LiAgAl2Se4 (I-4) | AFQMC on the volume (with the RPA's size correction) | auxiliary-field QMC bulk modulus B: 48.6 GPa | volume from auxiliary-field quantum Monte Carlo: 23.54 A^3/atom | auxiliary-field quantum Monte Carlo correction to the volume: -1.5 %